Calculated properties

At the DFT-HSE06 level, Nb2 Te1 (P4/nmm) shows a calculated VBM–CBM gap of 0.00 eV.
At the DFT-HSE06 level, Cs3NaHg2Cl8 (P-3m1) shows a calculated VBM–CBM gap of 4.18 eV.